DFT results

Formula; Space group; Method; Intraband plasma frequency [eV]; rms band velocity at the Fermi level [×10⁵ m/s]; Resistivity–mean free path product (ρλ) [×10⁻¹⁶ Ω m²]; Minimum plasma frequency [eV]; Maximum Drude plasma frequency [eV]; ρλ product along the best axis [×10⁻¹⁶ Ω m²]
Ag2Ga3; Fdd2, #43; r2SCAN; 6.03; 9.34; 13.3; 5.87; 6.29; 12.5
TaCrPt2; P4/mmm, #123; r2SCAN; 4.77; 3.64; 9.86; 4.34; 5.52; 8.28
LiAu2Zn2; C2/m, #12; r2SCAN; 7.66; 11.9; 10.2; 7.11; 8.33; 8.63
ZrPdZn2; Pmmn, #59; r2SCAN; 3.45; 5.17; 22.3; 2.80; 3.96; 18.0
Fe2Co3Ir4; C2/m, #12; r2SCAN; 4.09; 3.12; 10.3; 3.13; 4.87; 7.57
Sc3Ni8Ir; R3m, #160; r2SCAN; 2.30; 1.74; 19.4; 2.18; 2.35; 18.8
SrPt3Au9; C2/m, #12; r2SCAN; 4.14; 6.14; 19.4; 3.61; 4.52; 16.8
Cu3Au8Ga2; P2/m, #10; r2SCAN; 6.51; 9.11; 11.2; 6.08; 6.79; 10.3